First-principles data

Calculations on a neutral Lu-on-K antisite in KLuO2 (space group R-3m) (28-atom cell) with r2SCAN meta-GGA yield a computed largest spacing between adjacent energy levels near the Fermi level of 2.910 eV and a computed E_LUMO − E_HOMO of 0.000 eV.

With SevenNet-0 (machine-learned potential), we obtain for RhCo8 (space group I4/mmm, no. 139) a modulus of rigidity (Hill average) of 59.02 GPa, an isotropic Young's modulus in the Voigt–Reuss–Hill (VRH) scheme of 160.7 GPa, a C11 of 294.9 GPa, a C12 of 123.3 GPa, a C13 of 169.3 GPa and a C33 of 229.2 GPa.

Calculations on a neutral Zr-on-Pt antisite (next to 8 Mg and 4 Pt) in Mg2ZrPt3 (space group P4/mmm, no. 123) (relative to the pure elements, supercell of 24 atoms) with HSE06 hybrid DFT (remark: doubtful: it includes the strain energy of another functional's geometry) yield a formation enthalpy of 3.16 eV.

With r2SCAN meta-GGA, we obtain for N at the O position (site 1 of 3) in thortveitite-type Yb2Si2O7 (14.3% N doping) (remark: doubtful) an electronic density of states near the Fermi level (within about 0.4 eV) of 2.324 states/eV per atom.